Crystal	Space group	Method	Spin moment of gadolinium [μB]
perovskite gadolinium scandate	-	vdW-DF2	6.80
Gd5Si3	P63/mcm	DFT-r2SCAN	7.32
GdPt2	Fd-3m	r2SCAN+D4	7.10
GdPt	Pnma	DFT-PBEsol	6.94